trigonal LaY2LuO6 in P3m1, uniaxial ε_[0001] = +4.5%, ε⊥ = 0 by PBE -> calculated lowest direct bandgap 4.085 eV
CdI2-type platinum diselenide, biaxially strained by -3% in the (0001) plane, cell otherwise fixed by PBE+D3(BJ) -> softest optical mode frequency at q = 0 (negative if unstable) 165.8 cm^-1
monoclinic In7GaP6As2 in Pm by LDA -> electron effective mass 0.03 m0
orthorhombic Sn2GeSiO8 in Cmm2 by rigid-ion Morse (force field) (remark: without LO-TO splitting) -> highest optical phonon frequency at Γ 943 cm^-1
hexagonal W3MoSe8 in P-6m2 by rVV10 -> V/N 21 Å^3/atom
Na4SSe in P4/mmm, +1% biaxial strain in the (001) plane by PBEsol (remark: without LO-TO splitting) -> highest optical phonon frequency at Γ 238 cm^-1
4H-silicon carbide in P6_3mc by Tersoff (force field) -> ΔE relative to P3m1 -407.1 meV/atom
monoclinic Ge4STe3 in Pm, biaxially strained by +1.5% in the (001) plane by rev-vdW-DF2 (remark: doubtful: the k-points may have missed a band edge, or a crossing of bands) -> calculated lowest direct bandgap 0.526 eV
Ba2TiPbO6 in Fm-3m by PBE -> enthalpy of formation -2.3 eV per atom
orthorhombic PdSe2 (palladium diselenide) in Pbca by MACE-MPA-0 (machine-learned potential) (remark: doubtful: it includes the strain energy of another functional's geometry) -> enthalpy of formation -0.3 eV per atom
SiS2-type beryllium chloride, biaxially strained by +1% in the (100) plane by r2SCAN+D3(BJ) -> electron effective mass 0.64 m0
trigonal TaWSe4 in P-3m1, biaxially strained by +1% in the (0001) plane, cell otherwise fixed by r2SCAN+D3(BJ) -> electronic DOS in a window of about ±0.4 eV centered on the Fermi energy 0.341 states/eV per atom, strain energy 3.012 meV/atom, average in-plane stress (σxx + σyy)/2 (tensile > 0) 2.268 GPa
monoclinic In5PAs4 in Cm by GFN1-xTB (tight binding) (remark: without LO-TO splitting) -> highest optical phonon frequency at Γ 329 cm^-1
β-tin silicon in I4_1/amd, biaxially strained by +2% in the (001) plane by LAK (remark: without LO-TO splitting) -> highest optical phonon frequency at Γ 303 cm^-1; vs expt.: unstrained Si (diamond, Fd-3m): highest zone-centre phonon 520.2 cm⁻¹ (single crystal, 298 K, Raman scattering)
tetragonal BaCa2PbO in P4/mmm, biaxially strained by +1% in the (100) plane by PBEsol -> V/N 26 Å^3/atom
FePt2Pd in Pmmm, on the lattice of FePt2Ni by PBEsol -> net magnetic moment μ 0.9 μB/atom